Calculated properties

N-covered Ag(111) at a coverage of 3.5 N atoms/nm², starting from the clean surface, reaction 1/2 N2(g) → N(surface), lateral cell area of 0.86 nm² by rev-vdW-DF2//r2SCAN+rVV10 (remark: r2SCAN+rVV10 missed its lab check; a rebuilt layer, which a real surface needn't reach) → mean reaction energy (from zero up to this coverage) 2.73 eV, mean reaction energy (from 1.2 per nm² up to this coverage) 2.66 eV
Si adatom on free-standing monolayer MoSi2N4 by hybrid DFT (HSE06) (remark: such sites, shapes and spins missed their lab check) → net spin moment (charge +1) 1 μB, net spin moment (charge 0) 2 μB, net spin moment (charge -1) 1 μB
amorphous oxide with a metal composition of In:Ga:Zn = 1:3:6, O atom (bonded to 1 In and 2 Zn; 2.89 Å from the defect) at interstitial H (charge +1; as a hydroxyl; nearest metals Zn at 2.3 Å, Zn at 2.4 Å, Zn at 2.8 Å, Zn at 2.9 Å and In at 2.9 Å) by DFT (r2SCAN) (remark: not checked against measurements; a learned potential made the glass; without the cell's charged background, about 0.2 eV higher per unit of positive charge; with the core hole its sign may differ) → initial-state O 1s binding-energy shift (relative to its element's mean in the defect-free film) -0.46 eV, initial-state O 1s binding-energy shift (relative to the same atom without the defect) 0.09 eV
interstitial Ir in organosilicate glass (SiCOH) with CH2 making up a quarter of the inter-silicon bridges, charge state +3, E_F at midgap, averaged over the lowest-energy site of each cell by PBEsol on r2SCAN geometries (remark: not checked against measurements; the glass is a bond-switching model) → solution energy (against bulk Ir) 11.30 eV, solution energy (against a free Ir atom) 2.92 eV